Calculated properties

P2SSe2 (C2/m), at 0.5 GPa by mTASK (remark: doubtful) => electron effective mass 0.32 m_e